- O vacancy holding one H in amorphous In-Sn oxide (In:Sn = 1:1), averaged across sites: r2SCAN + transition-state theory (remark: a learned potential made the glass; not checked against measurements) log10(k/s⁻¹) for the lowest-barrier M–H → hydroxyl conversion at 100 °C, q = +1 3.4, log10(k/s⁻¹) for the lowest-barrier M–H → hydroxyl conversion at 250 °C, q = +1 6.2, log10(k/s⁻¹) for the lowest-barrier M–H → hydroxyl conversion at 400 °C, q = +1 7.8